DFT results

compound & space group & case & theory & remark & solute-vacancy binding energy (positive if they attract) [eV] \\
\hline
Ni$_{2}$Si & Pnma, orthorhombic & vacancy-mediated Bi diffusion, starting from Bi on Ni's site and a vacancy of Ni, whose lowest pair has Bi moved to Si's site, axes b < a < c & optB86b-vdW on r²SCAN geometries & not checked against measurements; the host rearranges differently round the pair and the lone vacancy & 1.21 \\
OsAl & Pm$\bar{3}$m, cubic & vacancy-mediated Ni diffusion, on Al's site, paired with a vacancy of Al & RPBE on r²SCAN geometries & not checked against measurements; in the lowest pair an atom of Os has filled the Al vacancy and left its own site empty & 0.18 \\
IrAl & Pm$\bar{3}$m, cubic & vacancy-mediated Ti diffusion, on Al's site, paired with a vacancy of Al & optB86b-vdW on r²SCAN geometries & not checked against measurements & 0.06 \\
ZrB$_{2}$ & P6/mmm, hexagonal & vacancy-mediated Y diffusion, on Zr's site, paired with a vacancy of Zr & r2SCAN & not checked against measurements; may not be converged with the cell's size & -0.17 \\
RhAl & Pm-3m & Cd migration by the vacancy mechanism, on Rh's site, paired with a vacancy of Rh & PBEsol on r²SCAN geometries & not checked against measurements; may not be converged with the cell's size & 0.23 \\
PtAl$_{2}$ & Fm$\bar{3}$m, cubic & vacancy-mediated Sb diffusion, on Al's site, paired with a vacancy of Al & r2SCAN & not checked against measurements & 0.38 \\
HfB$_{2}$ & P6/mmm, hexagonal & vacancy-mediated Os diffusion, on Hf's site, paired with a vacancy of Hf & PBEsol on r²SCAN geometries & not checked against measurements; may not be converged with the cell's size & 0.88 \\
Ti$_{2}$AlC & P6$_{3}$/mmc, hexagonal & vacancy-mediated Cr diffusion, on Al's site, paired with a vacancy of Al & optB86b-vdW on r²SCAN geometries & not checked against measurements & 0.06 \\
TaN & P$\bar{6}$2m, hexagonal & vacancy-mediated Pd diffusion, on Ta's site, paired with a vacancy of Ta & optB86b-vdW on r²SCAN geometries & not checked against measurements; may not be converged with the cell's size & 0.09 \\
CoSi$_{2}$ & Fm$\bar{3}$m, cubic & vacancy-mediated La diffusion, on Si's site, paired with a vacancy of Si & optB86b-vdW on r²SCAN geometries & not checked against measurements; a structure wasn't relaxed in its final electronic state; the host rearranges differently round the pair and the lone vacancy & 3.85 \\
Ta2C & P-3m1 & Sb migration by the vacancy mechanism, on Ta's site, paired with a vacancy of Ta & optB86b-vdW on r²SCAN geometries & not checked against measurements & 2.03 \\